Ag₂F (10-10) on BeAl₂O₄ (100)
functional: r²SCAN+rVV10
minimum atom–atom distance between film and substrate: 1.72 Å
dipole-induced potential shift at the interface: -0.0372 eV

AuSn (10-11) on KNdTe₂ (10-14)
functional: r²SCAN+rVV10
minimum atom–atom distance between film and substrate: 2.73 Å
dipole-induced potential shift at the interface: 0.923 eV

TaB (001) on MgO (100)
functional: r²SCAN+rVV10
minimum atom–atom distance between film and substrate: 2.22 Å
dipole-induced potential shift at the interface: 1.66 eV

BaNb₄O₆ (001) on cubic CdS (100)
functional: r²SCAN+rVV10
minimum atom–atom distance between film and substrate: 2.31 Å
dipole-induced potential shift at the interface: -0.752 eV

Fm-3m TiC(100) on R-3m La2GeI2(0001)
functional: r²SCAN+rVV10
minimum atom–atom distance between film and substrate: 3.34 Å
dipole-induced potential shift at the interface: 0.0923 eV

rock-salt NbN (100) on hexagonal CdSe (10-10)
functional: r²SCAN+rVV10
minimum atom–atom distance between film and substrate: 2.53 Å
dipole-induced potential shift at the interface: -1.42 eV

NdGa₂ (10-11) on cubic CdS (110)
functional: r²SCAN+rVV10
minimum atom–atom distance between film and substrate: 2.57 Å
dipole-induced potential shift at the interface: -1.11 eV

Ia-3 Sc2O3(100) on Pn-3m SiC2N4(100)
functional: r²SCAN+rVV10
minimum atom–atom distance between film and substrate: 1.59 Å

NiSb₂ (010) on SiC (110) [F-43m]
functional: r²SCAN+rVV10
minimum atom–atom distance between film and substrate: 2.11 Å
dipole-induced potential shift at the interface: -0.583 eV

TiSi (001) on BaMoO₄ (112), fit 2
functional: r²SCAN+rVV10
minimum atom–atom distance between film and substrate: 1.77 Å
dipole-induced potential shift at the interface: 0.626 eV

V (100) on AlN (10-10)
functional: r²SCAN+rVV10
minimum atom–atom distance between film and substrate: 2.04 Å
dipole-induced potential shift at the interface: 0.824 eV

LaMg₃ (111) on Fe₃C (010)
functional: r²SCAN+rVV10
minimum atom–atom distance between film and substrate: 2.18 Å

ErSb (100) on NiO (100)
functional: r²SCAN+rVV10
minimum atom–atom distance between film and substrate: 2.32 Å
dipole-induced potential shift at the interface: 0.601 eV

Pm-3m TmIn3(111) on R-3m NiBr2(0001)
functional: r²SCAN+rVV10
minimum atom–atom distance between film and substrate: 3.09 Å
dipole-induced potential shift at the interface: -0.780 eV

Ni₂Si (100) on Sb₂S₃ (101)
functional: r²SCAN+rVV10
minimum atom–atom distance between film and substrate: 2.14 Å
dipole-induced potential shift at the interface: -0.548 eV

WN (0001) on PbO (100)
functional: r²SCAN+rVV10
minimum atom–atom distance between film and substrate: 2.80 Å
dipole-induced potential shift at the interface: 2.28 eV

P4/mmm Sr2Nb5O9(001) on Pnnm FeAs2(101)
functional: r²SCAN+rVV10
minimum atom–atom distance between film and substrate: 2.24 Å
dipole-induced potential shift at the interface: -1.54 eV

TiN (100) on KO (010), fit 2
functional: r²SCAN+rVV10
minimum atom–atom distance between film and substrate: 2.14 Å
dipole-induced potential shift at the interface: 2.69 eV

Tc (0001) on trigonal Si₃N₄ (10-10)
functional: r²SCAN+rVV10
minimum atom–atom distance between film and substrate: 1.99 Å
dipole-induced potential shift at the interface: -1.35 eV

YMg (100) on RuP₂ (101)
functional: r²SCAN+rVV10
minimum atom–atom distance between film and substrate: 2.62 Å
dipole-induced potential shift at the interface: -2.01 eV

Fm-3m Ni(111) on Fm-3m PbS(111)
functional: r²SCAN+rVV10
minimum atom–atom distance between film and substrate: 2.68 Å
dipole-induced potential shift at the interface: 1.15 eV

Fm-3m YP(100) on P4/nmm Bi2OS2(001)
functional: r²SCAN+rVV10
minimum atom–atom distance between film and substrate: 2.88 Å
dipole-induced potential shift at the interface: -0.462 eV

TiRu (110) on Bi₂Se₃O₁₀ (100)
functional: r²SCAN+rVV10
minimum atom–atom distance between film and substrate: 1.84 Å
dipole-induced potential shift at the interface: -1.38 eV

LaB₆ (111) on TeO₃ (0001), fit 2
functional: r²SCAN+rVV10
minimum atom–atom distance between film and substrate: 1.46 Å
dipole-induced potential shift at the interface: -4.29 eV